Calculated properties

[hybrid DFT (HSE06)] BaPbPI in Pmm2, at 0.5 GPa: calculated energy band gap = 0.5 eV